DFT results

Compound; System; Method; Remark; E(TS) − E(adsorbed reactants) [eV]; Transition-state energy minus the sum of the isolated reactant energies [eV]; Reverse energy barrier ΔE‡ relative to an intermediate [eV]
a-Si3N4 (NH2 areal density = 4.3 nm⁻², NH areal density = 4.3 nm⁻²); "etch step (*N)SiF3 + HF(g) → *NH + SiF4(g) (HF breaking the last Si-N back bond; once the site has reacted with 2 HF; the site also has a dative bond to *NH2), scission of the 1.73 Å bond at five-coordinate Si, initially bound to F (1.61, 1.61, 1.63 Å) and N (1.73, 2.15 Å), 1.16 nm² cell"; HSE06-D3(BJ)//r2SCAN+rVV10 with a ωB97M-V cluster correction; "r2SCAN+rVV10 missed its lab check on barriers; a barrierless path may exist; its edge-sharing tetrahedra may be unusually reactive; one patch of a glass that a learned potential made; one site of one small amorphous model; the saddle covers only part of the step; the surface is metastable, as it has a lower form"; 1.48; 0.63; 1.86